Computed values

## AlLiNa<sub>2</sub>P<sub>2</sub> (Cmce)
r2SCAN meta-GGA results
splitting of the top two valence bands: 0.00 eV